an As dangling bond (backed by one As, one Ga and one In) near the interface of Al2O3 on As-terminated In0.5Ga0.5As(001), 1.3 Å into the In0.5Ga0.5As from interface 1, the upper As-terminated (001) face of In0.5Ga0.5As against Al2O3, total charge 0, reaction: As• + NH3 → As-NH2 + H
functional: LC-ωPBE
remark: one path at one site in one model; the dangling bond's spin starts on another atom; the released atom ends up bonded, not free; an end point may not be fully relaxed; may include a change elsewhere in the stack; more than one step, with one saddle converged; the path dips below its end; not checked against measurements
ETS − EFS: 0.54 eV